Calculated properties

With LDA, we obtain for ordered TaAs0.5P0.5 [Imm2] a DOS within ~0.4 eV of EF of 0.208 states/eV per atom. With PBEsol, we obtain for the (010) SiO2 surface [Pna21] (7.1 Å slab) a valence band maximum below the vacuum level of 7.98 eV. Experiment gives SiO2 (amorphous) an ionisation energy of 9.4 eV. Calculations on PbSnSe2 [R-3m] with r²SCAN yield a calculated electronic band gap of 0.15 eV. With r²SCAN, we obtain for the (0001) C40 NbSi2 surface (6.6 Å slab) a DOS within ~0.2 eV of EF of 0.849 states/eV per atom. Calculations on the (11-20) Al3PAs2 surface [P3m1] (4.0 Å slab) with PBEsol yield an average nearest-neighbor distance ⟨dNN⟩ of 2.355 angstrom, a distance between the top and bottom atomic planes of the slab of 2.540 angstrom and a smallest interatomic separation of 2.298 angstrom. Calculations on an yttrium dopant on a scandium site in ScTe [P63/mmc] (dopant: Y, 25%) with MS2 yield a DOS within ~0.4 eV of EF of 0.559 states/eV per atom. With WC, we obtain for the (110) MoNi4 surface [I4/m] (12.2 Å slab) (remark: doubtful: it includes the strain energy of another functional's geometry) a surface energy γ of 2.85 J m-2. Calculations on the (010) BaH2 surface [Pnma] (8.2 Å slab) with PBE yield a valence band maximum below the vacuum level of 3.64 eV. With PBE, we obtain for the (110) ordered Zr0.5Ti0.5N surface [P4/mmm] (4.5 Å slab) a WF of 2.50 eV. Calculations on MgSc2S4 thiospinel with PBEsol yield an electron effective mass m* of 0.51 m0. With HSE06@PBE, we obtain for the (010) ordered GeS0.25Se0.25Te0.5 surface [Cm] (8.0 Å slab) a calculated minimum direct band gap of 1.177 eV. With PBE+D3, we obtain for the (11-20) ordered In0.5Ga0.5As0.5Sb0.5 surface [P3m1] (6.6 Å slab) a valence band maximum below the vacuum level of 4.92 eV. With PBEsol, we obtain for a (10-10)-oriented slab of MoC (thickness: approx. 8 Å) a DOS within ~0.2 eV of EF of 0.418 states/eV per atom. With PW91, we obtain for the (001) rock-salt MgO surface (10.5 Å slab) a surface energy γ of 0.91 J m-2. In experiments on it, the surface energy is 1.2 J/m² ((001) face, extrapolated to 0 K, cleavage or contact angle). Calculations on the (001) tetragonal PbWO4 surface (14.9 Å slab) with PBEsol yield a calculated minimum direct band gap of 3.173 eV. Experiment gives bulk PbWO4 (scheelite, I41/a) a band gap of 3.9 eV. Calculations on In3AlGaN2Sb3 [Cm] with PET-MAD-S 1.6 (machine-learned potential) yield a V/N of 23.0 A^3/atom. With LDA, we obtain for a fluorine dopant on an oxygen site (site 6 of 6) in Pb3ZrTi2O9 [P4mm] (substitution level 1/18) (remark: doubtful: it includes the strain energy of another functional's geometry) an energy of substitution of -0.65 eV. With PBE, we obtain for InGaO3 [R3m] a Voigt–Reuss–Hill shear modulus of 70.88 GPa, a Young's modulus (Voigt–Reuss–Hill average) of 186.4 GPa, a C11 of 261.3 GPa, a C12 of 140.5 GPa, a C13 of 112.4 GPa and a C33 of 260.4 GPa. With PBE, we obtain for the (100) Ti2Mo2CN surface [I-4m2] (8.5 Å slab) a surface energy γ of 1.90 J m-2. Calculations on In3GaSb2P2 [Amm2] with WC (remark: doubtful: it includes the strain energy of another functional's geometry) yield an excess enthalpy over a mechanical mixture of Amm2 In3GaSb4 and Amm2 In3GaP4 of 53.21 meV atom⁻¹. Calculations on HfSSe [P21/m] with LDA (VWN) yield a calculated minimum direct band gap of 0.578 eV. Calculations on MnPBr [Pca21] with PBE (remark: not the ground state) yield a heat of formation of -0.14 eV atom⁻¹. Calculations on NaPdPb [Fmmm] with r²SCAN yield a DOS within ~0.4 eV of EF of 0.372 states/eV per atom. Calculations on the (110) surface of CaYAsS [P4/mmm] (11.4 Å film) with revPBE (remark: doubtful: it includes the strain energy of another functional's geometry) yield a surface energy γ of 0.47 J m-2. With MACE-MPA-0 (machine-learned potential), we obtain for ordered Sn0.5Ge0.5TiO4 [Pmmm] a V/N of 11.0 A^3/atom. With PBEsol, we obtain for ordered In0.8Ga0.2As [R3m] a C44 of 24.89 GPa, a ν (Hill average) of 0.291, a HV (empirical estimate) of 4.214 GPa, a longitudinal acoustic velocity (polycrystalline average) of 4.136 km/s, a S-wave velocity of the polycrystalline material of 2.247 km/s and a Debye temperature ΘD from the average sound velocity of 248.3 K. Calculations on the (11-20) PbCdSeTe surface [R3m] (4.3 Å slab) with rev-vdW-DF2 yield a valence band maximum below the vacuum level of 5.21 eV. With r²SCAN+D3(BJ)+SOC, we obtain for VTaC2 [P4/mmm] a DOS within ~0.4 eV of EF of 0.488 states/eV per atom. With r²SCAN+rVV10, we obtain for a two-dimensional (2D) nanosheet of NbMoSe4 [Cm] (thickness of 2 layers) a calculated electronic band gap of 0.00 eV. Calculations on Ga6AlIn5As3Sb9 [Cm] with PBE0 yield a calculated electronic band gap of 1.15 eV. With PBEsol, we obtain for an indium dopant on a magnesium site (next to 1 Se and 3 Te) in ordered Cd0.25Mg0.75Se0.25Te0.75 [Pmm2] (substitution level 1/12) a cell length a of 4.497 angstrom, a unit-cell parameter b of 9.047 angstrom, a unit cell dimension c of 6.344 angstrom, an average nearest-neighbor distance at the 4-coordinate dopant site of 2.883 angstrom and a volumetric strain based on volume per atom of 1.443 %. Calculations on KO4I [I41/a] with PBE (remark: doubtful) yield a calculated widest gap in the density of states around EF of 2.425 eV.